DFT results

| Compound | Symmetry | System | Method | Result |
|---|---|---|---|---|
| B1 lead telluride | - | neutral Pb-on-Te antisite defect (PbTe), Te-rich environment, 32 atoms per supercell | MACE-MPA-0 (machine-learned potential) | formation energy 2.67 eV |
| Pd3Pt2Ag3 | No. 38 | - | PET-OMAD-S (machine-learned potential) | transverse speed of sound in a polycrystal 1.992 km/s; elastic Debye temperature 268.6 K |
| Nb2C | P-3m1 | Ti substituting for Nb, 1 in 18 | r²SCAN | lattice constant a 3.126 Å; lattice constant c 4.975 Å; mean distance from the doped site to its 3 nearest neighbours 2.176 Å; change in volume per atom -0.456 % |
| Pt2Se3Te | No. 11 | nanosheet, 1L | r2SCAN+D3(BJ) | cleavage energy 0.50 J/m2 |
| MgLaRu(10-10) slab | No. 189 | 6.3-Å-thick slab | MGGAC | work function 2.69 eV |
| Ta6Mo | No. 139 | - | GGA-PBEsol | density of states within about 0.4 eV of the Fermi level 1.162 states/eV per atom |
| Mg2CdTe3 | No. 9 | - | GGA-PBEsol | volume 33.6 Å³/atom |
| CoCrAs2 | No. 31 | - | r²SCAN | density of states within about 0.2 eV of the Fermi level 0.463 states/eV per atom; spin polarisation near the Fermi level 47.26 %; largest spin moment on one atom 2.684 μB |